Calculated properties

α-quartz silicon dioxide, Na–N complex (Na_i–N_O), charge +1, spin 1/2, about C1 symmetry, nucleus: Si with 3 O at 1.59 to 1.63 Å and 1 N at 1.72 Å, 1.72 Å from the atom with the most spin / r2SCAN on HSE06 geometries (remark: the isotropic part lacks core polarization) / ²⁹Si isotropic hf coupling (A_xx + A_yy + A_zz)/3 39.8 MHz / ²⁹Si dipolar hyperfine coupling T (A∥ = a_iso + 2T) 0.32 MHz
Hf0.25Zr0.75O2 in the tetragonal P42/nmc structure with Ga replacing 6.25% of the cations, charge-balanced by vacancies on 1.56% of the O sites, fully relaxed Zr23Hf7Ga2O63 supercell, one special quasi-random structure / DFT (r2SCAN) (remark: the same calculation in r2SCAN+rVV10 missed its lab check) / average clamped static dielectric constant 58.4 / lowest principal clamped static permittivity ε^S 18.7 / intermediate principal low-frequency dielectric constant at constant strain, ionic plus electronic 61.1 / highest principal static relative permittivity at constant strain 95.3